## HfZr₃C₂ (P-3m1)
DFT (PBEsol) results
E_form: -0.65 eV/atom

## Ruddlesden-Popper Na₂LaTa₂O₇
r2SCAN meta-GGA results
net magnetization: 0.00 Bohr magnetons per atom

## C₂Cl₄F₂ (C2/m)
rev-vdW-DF2 results
average volume per atom: 19.5 Å³ per atom

## LaFe2H6 (P6/mmm)
r2SCAN meta-GGA results
E_form: -0.35 eV/atom